Simulation summary

monoclinic SnPbSSe in P2/m, No. 10 / MACE-MPA-0 (machine-learned potential) / bulk modulus 49 GPa
rhombohedral Ba2SbBr in R-3m, No. 166, in the Ba2BiBr lattice / SevenNet-l3i5 (machine-learned potential) / bulk modulus 10 GPa
BiAlO3 in P21/m / GAM / bulk modulus 65 GPa
monoclinic Sr2Pb4I11Br in Pm, No. 6 / rVV10 / bulk modulus 16 GPa